Computed values

* Hf3ZrW4Ag4 (space group I4mm): PET-OMat-S (machine-learned potential) bulk modulus 152 GPa
* HgSn3SbAs (001) (space group P2_1/m), film 8.9 angstroms in thickness: r2SCAN mean distance to the nearest neighbour 2.908 Å, distance between the film's outermost nuclei 6.574 Å, shortest distance between two atoms 2.786 Å
* CoPt2 (100) (space group I4/mmm), film 6.7 angstroms in thickness: r2SCAN work function 4.77 eV
* In4N2PAs (space group P3m1): OFR2 density of states within about 0.4 eV of the Fermi level 0.097 states/eV per atom
* Pd (space group Fm-3m), Re substituting for Pd, 3.7% Re: r2SCAN lattice constant a 3.903 Å, mean distance from the doped site to its 12 nearest neighbours 2.711 Å, change in volume per atom -0.441 %
* BaFeCoP2 (space group I-4m2), neutral Fe antisite on the Co site (Fe_Co), 25-atom host supercell: r2SCAN density of states within about 0.4 eV of the Fermi level 0.422 states/eV per atom
* TaW2Mo5 (space group I4/mmm), neutral Mo antisite on the W site (Mo_W), 32-atom host supercell: PBEsol density of states within about 0.4 eV of the Fermi level 0.498 states/eV per atom
* Ba2InReO6 (space group Fm-3m), Hg-on-In substitution (Hg_In), site fraction 1/4: PBEsol substitution energy 2.66 eV
* Sc4VFe3O12 (space group P-1): r2SCAN volume 10.3 Å³ per atom
* In5GaAs2Sb4 (100) (space group C2), film 13.4 angstroms in thickness: PET-MAD-S 1.6+D3(BJ) (machine-learned potential) surface energy 0.57 J/m²
* InAlAs2 (space group Amm2), neutral Al antisite on the As site (Al_As) (next to 1 Al, 1 As and 2 In), 48-atom host supercell: HSE06 density of states within about 0.4 eV of the Fermi level 0.242 states/eV per atom
* LaHf2Ir2 (100) (space group I4/mmm), film 4.5 angstroms in thickness: mTASK density of states within about 0.2 eV of the Fermi level 1.002 states/eV per atom